Computed values

According to r2SCAN, α-molybdenum monoboride has a total magnetic moment per atom of 0.00 μ_B/atom.

According to r2SCAN, Ni9Pt in Cmmm has a total magnetic moment per atom of 0.72 μ_B/atom.

According to r2SCAN, ScTiN2 in I41/amd has a total magnetic moment per atom of 0.00 μ_B/atom.

According to HSE06, monoclinic AlCuCs2Cl2F4 in P21/m, no. 11 has a total magnetic moment per atom of 0.00 μ_B/atom.

According to r2SCAN, trigonal AlGaMo in P3212, no. 153 has a total magnetic moment per atom of 0.00 μ_B/atom.

According to r2SCAN, ZnSc4Ga2SnS12 in P21 has a total magnetic moment per atom of 0.00 μ_B/atom.

At the r2SCAN level, monoclinic Ni2Zr2Hf in C2/m, no. 12 shows a total magnetic moment per atom of 0.00 μ_B/atom.

According to r2SCAN, orthorhombic TaAg3Te2Se2 in Cmm2, no. 35 has a total magnetic moment per atom of 0.00 μ_B/atom.

At the r2SCAN level, monoclinic Sn11RhGe3SbO32 in C2/m, no. 12 shows a total magnetic moment per atom of 0.00 μ_B/atom.

At the r2SCAN level, tetragonal AgTi2N in P4/nmm, no. 129 (remark: the magnetic order is undecided) shows a total magnetic moment per atom of 0.12 μ_B/atom.

According to r²SCAN+D4, orthorhombic LiTe in Pmmn, no. 59 has a total magnetic moment per atom of 0.00 μ_B/atom.

According to r2SCAN, NaLaTi2O6 in Cmcm has a total magnetic moment per atom of 0.00 μ_B/atom.

At the r²SCAN+D4 level, trigonal LaC9 in P-3m1, no. 164 shows a total magnetic moment per atom of 0.00 μ_B/atom.

At the r2SCAN level, trigonal GaPbF7 in P3121, no. 152 shows a total magnetic moment per atom of 0.00 μ_B/atom.

According to r²SCAN+U, monoclinic ScMg16BiO19 in P21/m, no. 11 has a total magnetic moment per atom of 0.00 μ_B/atom.

According to r²SCAN+rVV10, hexagonal Sc7Pb2N6 in P63/mmc, no. 194 has a total magnetic moment per atom of 0.00 μ_B/atom.